Calculated properties

Within DFT (r2SCAN), the (201) surface of Zr4PdGa [P4/mcc] is found to have a surface energy σ of 1.87 J m-2.

the cubic La4As3 (110) surface [I-43d] was studied in DFT (r2SCAN), where its surface energy σ equals 0.95 J m-2.

Within DFT (r2SCAN), the triclinic Ti7Re(CO3)16 (-111) surface [P-1] is found to have a surface energy σ of 0.50 J m-2.

the monoclinic Y5Si4 (100) surface [P21/c] was studied in DFT (r2SCAN), where its surface energy σ equals 1.12 J m-2.

Within DFT-PBEsol, the rhombohedral Ta2V3Mn (02-21) surface [R-3m] (without spin polarization) is found to have a surface energy σ of 3.36 J m-2.

Within r²SCAN+rVV10, the (10-1) surface of ZnIrB4C16N16 [C2/m] is found to have a surface energy σ of 0.24 J m-2.

the orthorhombic PrSnGe (010) surface [Cmcm] was studied in r²SCAN+rVV10, where its surface energy σ equals 1.05 J m-2.

Within DFT (r2SCAN), the triclinic Sr8Ta15SbO48 (1-11) surface [P1] is found to have a surface energy σ of 1.30 J m-2.

Within DFT (r2SCAN), the monoclinic Sr5Ti2N6 (110) surface [C2/c] is found to have a surface energy σ of 0.97 J m-2.

the monoclinic Tm5Te8 (20-1) surface [C2/m] was studied in r²SCAN+rVV10, where its surface energy σ equals 0.55 J m-2.

The (110) surface of LiNiNbO4 [P4322] was studied in DFT (r2SCAN) (remark: may be polar), where its surface energy σ equals 1.27 J m-2.

Within DFT (r2SCAN), the (1-11) surface of NbWO5 [P-1] (remark: perhaps lowered by a distortion) is found to have a surface energy σ of 0.97 J m-2.

Within DFT (r2SCAN), the orthorhombic CaPbO3 (121) surface is found to have a surface energy σ of 1.07 J m-2.

Within DFT (r2SCAN), the (101) surface of MgZnSn2As4 [I-4] is found to have a surface energy σ of 0.64 J m-2.

Within DFT (r2SCAN), the (11-20) surface of RbCoNiAl9 [P-6m2] (no spin) is found to have a surface energy σ of 1.30 J m-2.

the monoclinic Mg16Ti7SiO32 (100) surface [C2] was studied in DFT (r2SCAN), where its surface energy σ equals 2.05 J m-2.